K-Zn-Sn-Bi compound K₂ZnSnBi₂ (P3m1, No. 156) / optB86b-vdW / V/N 38.0 A^3/atom
K₂TeBr₄I₂ (I4/m, No. 87) / HSE06 / calculated energy gap 2.35 eV
BaMgAu2Zn (F222) / HSE06 / electronic density of states near the Fermi level (within about 0.4 eV) 0.398 states/eV per atom
titanium nitride (TiN) (P6̄2m, No. 189) / LDA / calculated energy gap 0.00 eV [experimental value: TiN (rock-salt (B1), Fm-3m): band gap 0 eV (a metal, no gap)]
Ru2GaGe (Fm-3m) / revTPSS / V/N 13.4 A^3/atom
TaTiSi₂C₄ (P3m1, No. 156) / SG4 / V/N 11.9 A^3/atom
PTe (I4/mmm, No. 139) / HSEsol (remark: without LO-TO splitting) / maximum zone-center phonon frequency (no LO-TO splitting) 408 cm^-1
Zr-V-W compound ZrV₄W (F4̄3m, No. 216), at 6 GPa / LDA / electronic density of states near the Fermi level (within about 0.2 eV) 1.338 states/eV per atom
ordered Mg₀.₅Zn₀.₅Te (P4̄m2, No. 115), +2.4% uniaxial strain along [001], other dimensions held / PBEsol+D3(BJ) / calculated Eg (direct) 1.579 eV
Na2SnF6 (P-31m) / SevenNet-0 (machine-learned potential) / ΔHf -2.67 eV/atom
tungsten aluminum gallium carbide (W₆Al₂GaC₃) (Cm, No. 8) / optB86b-vdW (remark: doubtful: it includes the strain energy of another functional's geometry) / ΔHf 0.03 eV/atom
AgAuCuSbTe₄ (P222, No. 16) / PBEsol / V/N 25.7 A^3/atom